PBEsol + dilute-defect thermodynamics gives Ni<sub>5</sub>Al<sub>3</sub> in Cmmm (Ni-rich by 0.2 at.%, lattice parameter a smaller than b) (remark: the same calculation in r2SCAN missed its lab check on diffusion in compounds; a lower path may exist) an effective activation energy for Al vacancy-mediated diffusion along the a axis at 300 °C (formation + migration) of 3.66 eV, an E<sub>a</sub> = E<sub>f</sub> + E<sub>m</sub> for diffusion along [100] mediated by Al antisite-vacancy pairs at 300 °C, effective value of 4.25 eV, a Q<sub>2V</sub>,eff (∥ a, 300 °C), E<sub>f</sub>,2V + E<sub>m</sub>,2V of 3.99 eV and a total effective diffusion barrier (formation + migration) for Al_i along [100] at 300 °C of 5.13 eV.